Simulation summary

Q: What does PBEsol give for Y4NS3 (Cmmm)?
A: The frequency of the lowest Γ-point optical mode (negative values denote imaginary frequencies) is 113.7 1/cm, the electron-phonon coupling constant λ is 0.367 and the electron mean free path λ (300 K) is 6.914 nm.

Task: estimate the HSE06+BSE result for NaHS (C2).
Answer: lowest direct exciton binding energy 1.186 eV, photon energy of the first optically allowed exciton resonance 3.212 eV and real part of the complex refractive index at 589 nm with excitonic effects 1.881

Task: estimate the r²SCAN result for MgHg4Se2Te3 (R3m).
Answer: ρ 6.940 g cm⁻³, average nearest-neighbour interatomic distance 2.744 Å, unit cell dimension a 4.531 Å, unit cell dimension c 55.22 Å and average distance from the Mg site to its 4 nearest neighbors 2.781 Å

Task: estimate the optB88-vdW result for NiAgAl (Cmcm) (remark: doubtful: it relaxed to a cell whose proportions differ from the given one's by over 8%).
Answer: density of states within about 0.2 eV of the Fermi energy 0.383 states/eV per atom

Task: estimate the HSE06+D3(BJ) result for ordered Ge0.5Si0.5C (P-6m2) (uniaxial strain ε = +0.5% along [1-100]).
Answer: calculated lowest direct band-gap energy E_dir 2.420 eV

Q: What does PBEsol give for Y2GaSi2 (Immm) (remark: without LO-TO splitting)?
A: The ω_max(Γ) is 389 1/cm.

Task: estimate the PBEsol result for Zn3Al2S5Se (R3) (biaxially strained by -0.5% in the (0001) plane).
Answer: volume 21 Å³/atom

Task: estimate the MS1 result for Zr2TiZn (P4/mmm).
Answer: volume 19 Å³/atom

Q: What does HSE06+D3(BJ) give for Sn2NbTe2 (I4/mmm)?
A: The density of states within about 0.2 eV of the Fermi energy is 0.405 states/eV per atom.

Task: estimate the PBEsol result for zinc-blende indium mononitride ((001) in-plane biaxial strain of +2.4%, no out-of-plane cell relaxation).
Answer: elastic strain energy 14.63 meV per atom and mean biaxial stress (tension positive) 6.202 GPa

Q: What does HSE06 give for BaLa2Co (R3m)?
A: The volume is 38 Å³/atom.

Task: estimate the r²SCAN result for Cd5SSe3Te (R3m) (-2.4% uniaxial strain along [11-20]).
Answer: unit cell dimension a 4.370 Å, unit cell dimension c 53.75 Å, ρ 5.472 g cm⁻³, average nearest-neighbour interatomic distance 2.636 Å, shortest S nearest-neighbour distance 2.533 Å and longest S–neighbour distance in the first coordination sphere 2.613 Å

Task: estimate the HSE06 result for Cd2GaPN4 (Pmn21).
Answer: E_f -0.2 eV per atom

Task: estimate the PBEsol result for TlScCl2F4 (C2/m).
Answer: incompressibility 18 GPa

Task: estimate the PBEsol result for SrZrSi2O7 (C2).
Answer: static dielectric constant ε0 12

Q: What does r2SCAN+D3(BJ) give for BaTiNb2O8 (P-3m1)?
A: The ε∞ (isotropic average) is 3.879, the long-wavelength refractive index n∞ averaged over polarisation directions is 1.970 and the birefringence (ne − no) is -0.065.

Q: What does PET-OMAD-S (machine-learned potential) give for Ag2IrCuAl2 (F222)?
A: The volume is 16 Å³/atom.

Q: What does PET-OMat-S (machine-learned potential) give for CsRbLi2Cl4 (Amm2)?
A: The volume is 29 Å³/atom.

Task: estimate the rVV10 result for GeBiTe2Se (C2) (biaxially strained by +1% in the (001) plane).
Answer: elastic strain energy 1.296 meV per atom and mean biaxial stress (tension positive) 0.624 GPa

Task: estimate the HSE06 result for MgHgZn3Se5 (R3m) (fixed MgHgZn3S5 cell).
Answer: calculated Eg 1.7 eV

Task: estimate the HSE06 result for Mn2FeGe3 (Cmmm).
Answer: calculated Eg 0.0 eV

Q: What does HSE06 give for Y2ScMg (P4mm)?
A: The calculated Eg is 0.0 eV.

Q: What does HSE06 give for K4ZnSb2 (R-3m)?
A: The calculated lowest direct band-gap energy E_dir is 1.484 eV.

Q: What does RS-DDH give for ordered Hf0.75Ti0.25O2 (C2/m)?
A: The calculated lowest direct band-gap energy E_dir is 4.500 eV.

Q: What does PBEsol give for RbKZn2As2 (P-3m1)?
A: The volume is 27 Å³/atom.

Q: What does PBEsol give for ordered AlP0.5As0.5 (Pmn21) (remark: without LO-TO splitting)?
A: The ω_max(Γ) is 426 1/cm.

Q: What does r²SCAN give for LiCaAs (P-6m2)?
A: The E_f is -1.1 eV per atom.

Task: estimate the PET-MAD-S 1.6 (machine-learned potential) result for Pd4SnBi (F-43m) (remark: without LO-TO splitting).
Answer: ω_max(Γ) 278 1/cm

Q: What does PBEsol give for KGaSn (P63/mmc)?
A: The volume is 32 Å³/atom.

Task: estimate the LDA (VWN) result for Zr3V2Zn (P4/mmm) (remark: not the ground state; doubtful).
Answer: density of states within about 0.2 eV of the Fermi energy 1.616 states/eV per atom

Q: What does SCAN give for CaY3 (P4/mmm)?
A: The E_f is 0.1 eV per atom.

Task: estimate the PBEsol result for BaSO4 (barium sulphate) (Cmcm).
Answer: me* 0.50 m_0